Simulation summary

Formula  Case  Theory  Remark  Arrhenius activation energy of the reaction from the adsorbed state at 250 °C [eV]  log10 of the rate constant from the adsorbed state in s⁻¹ at 250 °C  log10 of the back-reaction rate constant in s⁻¹ at 250 °C  log10 γ (γ = reaction probability per collision) at 250 °C
amorphous SiO2 with 4.1 OH per nm²  reaction O-H* + Hf(MeCp)2Me2 → O-Hf(MeCp)2Me* + CH4 (Hf(MeCp)2Me2 = dimethylbis(methylcyclopentadienyl)hafnium) at a full inhibitor layer of (dimethylamino)trimethylsilane (bound by SiMe3(NMe2) + H* → SiC3H9* + C2H7N; 2.8 per nm²), less one molecule per cell,, 1.45 nm² cell, gas at 10 Pa  transition-state theory on ωB97M-V//r2SCAN+rVV10  not checked against measurements; one patch of a glass that a learned potential made; the slab has a lower form; with estimated vibrations  1.16  1.0  -7.2  -9.4